HSE06 hybrid DFT gives A15 Ti3Au a density of states N(E) averaged over approximately EF ± 0.2 eV of 0.626 states/eV per atom.